{"formula": "CuAl₄ (110) surface", "sg": "I4/mmm", "case": "4.0 Å thick film", "xc": "DFT (LDA)", "surface energy σ [J/m^2]": 1.29}
{"formula": "Mo₃MnAl₂C₂ (112̄0) surface", "sg": "P3m1", "case": "4.4 Å thick film", "xc": "hybrid DFT (HSE06)", "remark": "doubtful: it includes the strain energy of another functional's geometry", "surface energy σ [J/m^2]": 2.41}
{"formula": "LiAuC2", "sg": "P-6m2", "case": "(11-20) surface, 16.9 Å film", "xc": "hybrid DFT (HSE06)", "surface energy σ [J/m^2]": 0.24}
{"formula": "Sc₆TeO₁₂ (101̄1) surface", "sg": "R3̄", "case": "11.8 Å thick film", "xc": "DFT-PBEsol", "surface energy σ [J/m^2]": 1.45}
{"formula": "GeSi5C2", "sg": "P3m1", "case": "(11-20) surface, 8.4 Å film", "xc": "mBEEF", "remark": "doubtful: it includes the strain energy of another functional's geometry", "surface energy σ [J/m^2]": 0.58}
{"formula": "Sr2PtI", "sg": "P21/m", "case": "(010) surface, 8.9 Å film", "xc": "hybrid DFT (HSE06)", "remark": "doubtful: it includes the strain energy of another functional's geometry", "surface energy σ [J/m^2]": 0.51}
{"formula": "Ca3Ga2O6", "sg": "I4/mmm", "case": "(101) surface, 3.7 Å film", "xc": "DFT-PBEsol", "surface energy σ [J/m^2]": 0.84}
{"formula": "W₂B₃ (100) surface", "sg": "Imm2", "case": "4.5 Å thick film", "xc": "hybrid DFT (HSE06)", "remark": "doubtful: it includes the strain energy of another functional's geometry", "surface energy σ [J/m^2]": 3.81}
{"formula": "OsGa₂ (001) surface", "sg": "Fddd", "case": "4.3 Å thick film", "xc": "BLYP", "remark": "doubtful: it includes the strain energy of another functional's geometry", "surface energy σ [J/m^2]": 1.00}
{"formula": "RuNi4Al5", "sg": "C2/m", "case": "(100) surface, 11.8 Å film", "xc": "HSE12s", "remark": "doubtful: it includes the strain energy of another functional's geometry", "surface energy σ [J/m^2]": 1.99}
{"formula": "YTi₂S₄I (101) surface", "sg": "P4/mmm", "case": "8.3 Å thick film", "xc": "PET-OMAD-S (machine-learned potential)", "remark": "doubtful: the cells may differ in a second way, such as a distortion that only some of them made, so their differences needn't come from the stated change", "surface energy σ [J/m^2]": 0.10}
{"formula": "MoCu (110) surface", "sg": "P4/mmm", "case": "3.6 Å thick film", "xc": "PET-OMAD-S (machine-learned potential)", "surface energy σ [J/m^2]": 2.13}